{"formula": "amorphous In-Ga-Zn oxide (In:Ga:Zn = 5:1:6)", "case": "O atom (of a hydroxyl; neighbours Zn at 2.07 Å (which has 4 O), Zn at 2.11 Å (4 O), In at 2.23 Å (5 O); H at 0.992 Å; 0.99 Å from the defect) at interstitial H (charge -1; as a hydroxyl; nearest metals Zn at 2.1 Å, In at 2.4 Å, Zn at 2.5 Å, Zn at 2.6 Å and Zn at 2.9 Å)", "xc": "LAK on r2SCAN geometries", "remark": "such values missed their lab check; a learned potential made the glass; the structure isn't a minimum in HSE06; it may ionize in a larger cell; metals trap two of the electrons, and in HSE06 such forms are almost never as stable as charge +1; includes a lasting rearrangement of the glass", "quadrupole coupling C_Q of ¹⁷O [MHz]": -4.59, "field-gradient asymmetry η": 0.43}
{"formula": "amorphous In-Ga oxide (In:Ga = 2:1)", "case": "O atom (bonded to 2 In and 1 Ga; 2.61 Å from the defect) at interstitial H (charge +1; as a hydroxyl; nearest metals Ga at 2.3 Å, Ga at 2.5 Å, In at 2.7 Å, In at 3.1 Å and In at 3.3 Å)", "xc": "DFT (r2SCAN)", "remark": "such values missed their lab check; a learned potential made the glass; includes a lasting rearrangement of the glass", "quadrupole coupling C_Q of ¹⁷O [MHz]": 3.70, "field-gradient asymmetry η": 0.86}
{"formula": "amorphous In-Ga-Zn oxide (In:Ga:Zn = 1:4:1)", "case": "O atom (bonded to 3 Ga and 1 Zn; 3.10 Å from the defect) at interstitial H (charge -1; as H on metal; nearest metals Zn at 1.6 Å, Ga at 1.8 Å, Ga at 2.7 Å, Ga at 3.4 Å and Ga at 3.4 Å)", "xc": "DFT (r2SCAN)", "remark": "such values missed their lab check; a learned potential made the glass; usually not the lowest form at this charge; the sign means little, as η is near 1", "quadrupole coupling C_Q of ¹⁷O [MHz]": -2.39, "field-gradient asymmetry η": 0.93}
{"formula": "non-crystalline In–Ga–Zn oxide with [In]:[Ga]:[Zn] = 2:3:1", "case": "O atom (bonded to 1 In, 2 Ga and 1 Zn at 1.84 to 2.25 Å), defect-free, quenched sample 2", "xc": "DFT (r2SCAN)", "remark": "such values missed their lab check; a learned potential made the glass", "quadrupole coupling C_Q of ¹⁷O [MHz]": 3.01, "field-gradient asymmetry η": 0.46}
{"formula": "amorphous In-Ga-O with In:Ga = 1:1", "case": "O atom (bonded to 1 In and 2 Ga at 1.81 to 2.16 Å) (the lower in coupling of 2 such), defect-free, quenched sample 4", "xc": "DFT (r2SCAN)", "remark": "such values missed their lab check; a learned potential made the glass", "quadrupole coupling C_Q of ¹⁷O [MHz]": 3.96, "field-gradient asymmetry η": 0.36}
{"formula": "non-crystalline In–Ga–Zn oxide with [In]:[Ga]:[Zn] = 1:1:4", "case": "O atom (bonded to 1 In, 1 Ga and 2 Zn; 3.73 Å from the defect) at an O vacancy (charge +2; the missing O was bonded to 2 In, 1 Ga and 1 Zn; nearest metals In at 1.9 Å, Zn at 2.0 Å, Ga at 2.4 Å, In at 2.6 Å and Zn at 3.2 Å)", "xc": "DFT (r2SCAN)", "remark": "such values missed their lab check; a learned potential made the glass", "quadrupole coupling C_Q of ¹⁷O [MHz]": 2.90, "field-gradient asymmetry η": 0.77}
{"formula": "non-crystalline In–Ga–Zn oxide with [In]:[Ga]:[Zn] = 1:3:6", "case": "O atom (bonded to 1 In, 1 Ga and 1 Zn; 1.69 Å from the defect) at interstitial H (charge -1; as a hydroxyl; nearest metals Ga at 2.3 Å, Zn at 2.4 Å, Zn at 2.7 Å, Zn at 2.8 Å and In at 3.0 Å)", "xc": "HSE06 on r2SCAN geometries", "remark": "such values missed their lab check; a learned potential made the glass; metals trap two of the electrons, and in HSE06 such forms are almost never as stable as charge +1", "quadrupole coupling C_Q of ¹⁷O [MHz]": 2.99}
{"formula": "non-crystalline In2O3", "case": "O atom (bonded to 4 In; 3.13 Å from the defect) at an O vacancy holding two H (charge +2; as one H on metal and a hydroxyl; the missing O was bonded to 4 In; nearest metals In at 1.9 Å, In at 2.2 Å, In at 2.3 Å, In at 2.5 Å and In at 3.7 Å)", "xc": "HSE06 on r2SCAN geometries", "remark": "such values missed their lab check; a learned potential made the glass", "quadrupole coupling C_Q of ¹⁷O [MHz]": -2.20}
{"formula": "non-crystalline Ga2O3", "case": "O atom (bonded to 3 Ga; 2.89 Å from the defect) at an O vacancy (charge 0; the missing O was bonded to 3 Ga; nearest metals Ga at 1.7 Å, Ga at 1.9 Å, Ga at 3.1 Å, Ga at 3.2 Å and Ga at 3.7 Å)", "xc": "HSE06 on r2SCAN geometries", "remark": "such values missed their lab check; a learned potential made the glass; includes a lasting rearrangement of the glass", "quadrupole coupling C_Q of ¹⁷O [MHz]": 5.61}
{"formula": "InGaZnO4 (amorphous, quench rate = 3 K/ps)", "case": "O atom (bonded to 1 In, 1 Ga and 1 Zn; 3.71 Å from the defect) at interstitial H (charge -1; as a hydroxyl; nearest metals Zn at 2.4 Å, Ga at 2.5 Å, In at 2.6 Å, In at 2.7 Å and Zn at 3.0 Å)", "xc": "HSE06 on r2SCAN geometries", "remark": "such values missed their lab check; a learned potential made the glass; it may ionize in a larger cell; metals trap two of the electrons, and in HSE06 such forms are almost never as stable as charge +1; includes a lasting rearrangement of the glass", "quadrupole coupling C_Q of ¹⁷O [MHz]": 3.39}
{"formula": "amorphous In-Ga-Zn oxide (In:Ga:Zn = 1:2:1)", "case": "O atom (bonded to 2 Ga and 1 Zn; to 1 Ga and 2 Zn without the defect; 2.53 Å from the defect) at interstitial H (charge -1; as H on metal; nearest metals Zn at 1.6 Å, In at 2.2 Å, Ga at 2.2 Å, Ga at 3.3 Å and Zn at 3.6 Å)", "xc": "HSE06 on r2SCAN geometries", "remark": "such values missed their lab check; a learned potential made the glass; usually not the lowest form at this charge; includes a lasting rearrangement of the glass", "quadrupole coupling C_Q of ¹⁷O [MHz]": 5.38}
{"formula": "amorphous In-Zn-O with In:Zn = 1:3", "case": "O atom (bonded to 1 In and 3 Zn at 2.00 to 2.12 Å), defect-free, quenched sample 4", "xc": "DFT (r2SCAN)", "remark": "such values missed their lab check; a learned potential made the glass; the sign means little, as η is near 1", "quadrupole coupling C_Q of ¹⁷O [MHz]": 1.36, "field-gradient asymmetry η": 0.91}
{"formula": "amorphous In-Ga-Zn oxide (In:Ga:Zn = 1:3:2)", "case": "O atom (bonded to 3 Ga at 1.87 to 2.04 Å), defect-free, quenched sample 2", "xc": "HSE06 on r2SCAN geometries", "remark": "such values missed their lab check; a learned potential made the glass", "quadrupole coupling C_Q of ¹⁷O [MHz]": 4.65}
{"formula": "non-crystalline In–Ga–Zn oxide with [In]:[Ga]:[Zn] = 1:1:2", "case": "O atom (neighbours Ga at 1.89 Å (which has 3 O), Zn at 1.98 Å (4 O), Zn at 2.07 Å (4 O), In at 2.27 Å (6 O); 2.43 Å from the defect) at an O vacancy (charge 0; the missing O was bonded to 2 Ga and 1 Zn; nearest metals Ga at 1.4 Å, Ga at 1.4 Å, Zn at 2.1 Å, In at 3.1 Å and Zn at 3.2 Å)", "xc": "DFT (r2SCAN)", "remark": "such values missed their lab check; a learned potential made the glass", "quadrupole coupling C_Q of ¹⁷O [MHz]": -2.53, "field-gradient asymmetry η": 0.85}
{"formula": "amorphous In-Ga-O with In:Ga = 1:5", "case": "O atom (bonded to 3 Ga; 1.99 Å from the defect) at interstitial H (charge +1; as a hydroxyl; nearest metals Ga at 2.4 Å, Ga at 2.6 Å, In at 2.7 Å, Ga at 2.9 Å and Ga at 3.6 Å)", "xc": "LAK on r2SCAN geometries", "remark": "such values missed their lab check; a learned potential made the glass", "quadrupole coupling C_Q of ¹⁷O [MHz]": -3.24}
{"formula": "amorphous In-Ga-Zn oxide (In:Ga:Zn = 3:1:2)", "case": "O atom (bonded to 2 In and 1 Ga; 2.72 Å from the defect) at an O vacancy holding one H (charge -1; as H on metal; the missing O was bonded to 2 In and 1 Ga; nearest metals Ga at 1.8 Å, In at 2.2 Å, In at 2.4 Å, Ga at 3.4 Å and Zn at 3.5 Å)", "xc": "DFT (r2SCAN)", "remark": "such values missed their lab check; a learned potential made the glass; it may ionize in a larger cell; metals trap two of the electrons, and in HSE06 such forms are almost never as stable as charge +1", "quadrupole coupling C_Q of ¹⁷O [MHz]": 5.07, "field-gradient asymmetry η": 0.47}